First-principles data

V11Ru in Immm, (001) surface, 12.5 Å film by SOGGA (remark: doubtful: it includes the strain energy of another functional's geometry) => surface energy 3.03 J m-2
(001)-oriented BaCuBSe₃ surface in C2/m, no. 12, 14.1 Å thick by HSE06 => surface energy 0.11 J m-2
(100)-oriented Cs₂PbCl₂At₂ surface in I4/mmm, no. 139, 14.1 Å thick by HSE06 => surface energy 0.12 J m-2
(11-20)-oriented TiPd₄Al₃ surface in R-3m, no. 166, 6.5 Å thick by MACE-MPA-0 (machine-learned potential) => surface energy 1.21 J m-2
Na5GaGe2 in P21/m, (100) surface, 11.1 Å film by PET-OMat-S (machine-learned potential) => surface energy 0.31 J m-2
Zr2CoGe in P21/m, (110) surface, 9.0 Å film by HISS (remark: doubtful: it includes the strain energy of another functional's geometry) => surface energy 2.13 J m-2
(10-10)-oriented Rh₂Pd₇ surface in P-31m, no. 162, 8.2 Å thick by r²SCAN => surface energy 1.99 J m-2
(100)-oriented Fe₈Si surface in I4/mmm, no. 139, 10.9 Å thick by HSE06 (remark: doubtful: it includes the strain energy of another functional's geometry) => surface energy 1.21 J m-2
MoNi2 in I4/mmm, (001) surface, 21.5 Å film by PBEsol => surface energy 2.48 J m-2
PdSe in P42/mmc, (101) surface, 12.7 Å film by HSE06 (remark: doubtful: it includes the strain energy of another functional's geometry) => surface energy 0.56 J m-2
YFeIrSi2 in I-4m2, (100) surface, 4.0 Å film by N12 (remark: doubtful: it includes the strain energy of another functional's geometry) => surface energy 2.49 J m-2
(110)-oriented TiNi₂Cu surface in P4/mmm, no. 123, 8.6 Å thick by HSE06 (remark: doubtful: it includes the strain energy of another functional's geometry) => surface energy 1.76 J m-2
(10-10)-oriented Hf₂Fe₃Sn surface in P6₃/mmc, no. 194, 4.4 Å thick by HSE06 (remark: doubtful: it includes the strain energy of another functional's geometry) => surface energy 2.21 J m-2
(010)-oriented HfNiGe surface in Pnma, no. 62, 5.7 Å thick by r²SCAN => surface energy 2.31 J m-2
(001)-oriented Ti₃CN₂ surface in Cmcm, no. 63, 8.5 Å thick by N12 (remark: doubtful: it includes the strain energy of another functional's geometry) => surface energy 1.43 J m-2
(100)-oriented InGaAl₃P₅ surface in Imm2, no. 44, 7.8 Å thick by r²SCAN => surface energy 0.93 J m-2